Task: estimate the r2SCAN+rVV10 result for Ge2As2Te5 (space group P-3m1) (-0.75% uniaxial strain along [11-20]).
Answer: cell volume per atom 27.4 Å^3/atom